{"formula": "Ba6AsN", "sg": "C2/m", "xc": "r2SCAN+rVV10", "calculated band gap of the insulating spin channel [eV]": 0.12}